First-principles data

PbK2F6 (space group P-3m1) by r2SCAN meta-GGA → theoretical density 4.63 g cm⁻³, energy above the convex hull of competing phases -11 meV per atom, cohesion energy 3.71 eV/atom
CuCo3O4 (space group Cmce) by r2SCAN+U → theoretical density 6.54 g cm⁻³
PdP4S6 (space group F-43m) by r2SCAN+rVV10 → theoretical density 2.59 g cm⁻³, cohesion energy 3.63 eV/atom
Hg2Sr (space group Imma) by r2SCAN meta-GGA → theoretical density 9.54 g cm⁻³, energy above the convex hull of competing phases -55 meV per atom, cohesion energy 1.47 eV/atom, DOS at the Fermi level 0.58 per eV per atom